First-principles data

GGA-PBEsol run on In2Al2PSb3 in Pmm2 (remark: doubtful: two programs disagree under PBEsol) finished: electron effective mass m* = 0.05 mₑ
r2SCAN meta-GGA run on NaMg2InS4 in I-42m finished: ΔEf = -1.36 eV/atom
rev-vdW-DF2 run on ZnSc2InN in P4/mmm finished: ΔEf = -0.81 eV/atom
vdW-DF3-opt2 run on SiGeC3 in Cm finished: electron effective mass m* = 0.58 mₑ
HSE06+BSE run on Ca2MgSe3 in Immm finished: reflectivity R(λ = 589 nm) = 19.52 %, index of refraction at 589 nm = 2.583
vdW-DF-C09 run on MgHgO2 in R-3m, -1.2% strain applied along the [0001] axis finished: energy difference ΔE with respect to the unstrained lattice = 2.197 meV atom⁻¹, uniaxial stress (tension positive) = -4.348 GPa
r2SCAN meta-GGA run on ZnScAlSe3Te in P1 (remark: without LO-TO splitting) finished: highest phonon wavenumber at q = 0 (without LO–TO splitting) = 358 cm^-1
r²SCAN+D3(BJ) run on Cd2Ga2S5 in P-3m1 finished: electron effective mass m* = 0.20 mₑ